## ReMoTiS₆ (P3m1), at a pressure of 4 GPa
HISS results
calculated bandgap: 0.00 eV

## RuFeCoGa (F-43m)
hybrid DFT (HSE06) results
mean atomic volume: 12.7 Å³/atom